At the PET-OMat-S (machine-learned potential) level, Rb$_{3}$TlCl$_{4}$ in I4/mmm, tetragonal (remark: without LO-TO splitting) shows a highest-frequency Γ mode without LO–TO splitting of 117 cm^-1.
At the DFT (PBEsol) level, ZrCu$_{2}$In in Fm-3m, cubic (4 GPa) (remark: without LO-TO splitting) shows a highest-frequency Γ mode without LO–TO splitting of 205 cm^-1.